r²SCAN gives CdMg4SeTe4 (Imm2) a hole effective mass mh* harmonically averaged over directions of 0.487 m_0, a Voigt–Reuss–Hill shear modulus of 14.16 GPa, a Young's modulus E in the Hill approximation of 37.98 GPa, a Poisson's ratio (Voigt–Reuss–Hill average) of 0.341 and a speed of sound (longitudinal, polycrystalline) of 3.795 km/s.
rVV10 gives C6H6N2O4S (Cc) (+1.5% shear strain between [001] and [010]) (remark: doubtful: the cell isn't fully relaxed) a hole effective mass mh* harmonically averaged over directions of 3.057 m_0, an E(ε) − E(0) of 0.058 meV/atom and a shear stress component of 0.044 GPa.
TASK gives NbCa3N3 (Cmcm) (remark: doubtful) a hole effective mass mh* harmonically averaged over directions of 0.539 m_0.
LAK predicts that VNbO5 (Cc) (+2% uniaxial strain along [010]) has a hole effective mass mh* harmonically averaged over directions of 2.371 m_0.
PBEsol predicts that ZnS (P63mc) (+2.25% uniaxial strain along [1-100]) has a hole effective mass mh* harmonically averaged over directions of 0.502 m_0, an E(ε) − E(0) of 2.745 meV/atom and a uniaxial normal stress (compression negative) of 2.243 GPa. In the lab, unstrained ZnS (phase not stated) shows a hole mass of 0.59 m_e.
EV93 gives CdAgSbS4 (I-4) (on the lattice of AgCdPS4) a hole effective mass mh* harmonically averaged over directions of 1.083 m_0.
HSE06+D3(BJ) predicts that C16H14IN3S2 (P1) (remark: doubtful) has a hole effective mass mh* harmonically averaged over directions of 8.024 m_0.
HSE06 predicts that ordered W0.75Mo0.25O3 (I4mm) (at 9 GPa) (remark: doubtful) has a hole effective mass mh* harmonically averaged over directions of 1.486 m_0.
WC gives ScIn3O6 (R-3) a hole effective mass mh* harmonically averaged over directions of 2.145 m_0.
PBEsol+D3(BJ) predicts that AgZnPO4 (I-4) (remark: doubtful) has a hole effective mass mh* harmonically averaged over directions of 1.934 m_0.
r²SCAN predicts that Sc3InO6 (Cm) (on the lattice of InGa3O6) has a hole effective mass mh* harmonically averaged over directions of 2.400 m_0.
r2SCAN+D3(BJ) predicts that PSF3 (Pmn21) (at 2 GPa) has a hole effective mass mh* harmonically averaged over directions of 1.631 m_0.